First-principles data

WC gives PbSiGe2 [R3m] (+1.6% uniaxial strain along [0001]) a calculated E_g of 0.00 eV.
In experiments on KTa0.5Nb0.5O3 (alloy) at ambient pressure, the band gap is 3.6 eV. HSE06@PBE predicts that K₂TaNbO₆ [P4/mmm] (P = 4 GPa) has a calculated E_g of 3.55 eV.